Computed values

We ran r2SCAN on nitrogen on the oxygen site near the interface of a-HfO2 on a-In3GaZn2O8 (0.5 Å from interface 1 in a-HfO2, coordinated by 2 Hf, 1 In and 1 Zn) (remark: one site in one model; a metastable level in HSE06; not converged with the cell's size; the same calculation in HSE06 missed its lab check) and found that its (+2/-1) charge transition level above the VBM of amorphous In3GaZn2O8 is 0.43 eV.
We ran HSE06 on Zn on Al's site near the interface of amorphous Al2O3 on amorphous In3GaZn2O8 (0.3 Å into the amorphous In3GaZn2O8 from interface 1, at a site bonded to 5 O) (remark: one site in one model; involves a charge at which the stack's own anions bond to each other; not converged with the cell's size; this method missed its lab check) and found that its (+1/-1) charge transition level above the VBM of amorphous In3GaZn2O8 is 1.07 eV, its (+1/-1) charge transition level below the CBM of amorphous In3GaZn2O8 is 1.20 eV, its (+1/-1) charge transition level above the VBM of amorphous Al2O3 is 0.90 eV and its (+1/-1) charge transition level below the CBM of amorphous Al2O3 is 4.54 eV.